With r2SCAN+rVV10, we obtain for initially bare rutile GeO2(110), after adsorbing 0.9 HF per nm² (1.07 nm² cell) (remark: sensitive to the slab's thickness) a mean Bader charge (added H bonded to 1 O) of 0.65 e and a mean H-O bond length (added H bonded to 1 O) of 0.977 Å.
Calculations on initially bare rutile TiO2(110), after replacing 5.2 O per nm² by 2 Br each (1.15 nm² cell) with r2SCAN+rVV10 (remark: a rebuilt layer, which a real surface needn't reach; sensitive to the slab's thickness) yield a mean Bader charge (added Br bonded to 2 Ti) of -0.53 e and a mean Br-Ti bond length (added Br bonded to 2 Ti) of 2.589 Å.